Simulation summary

rhombohedral ThOBr (R-3m) by r2SCAN+rVV10 -> computed VBM–CBM gap 1.00 eV
Ca3TeO6 (P21/c) by r²SCAN -> density 4.40 g/cc, energy relative to competing phases -72 meV/atom, atomisation energy per atom 5.17 eV/atom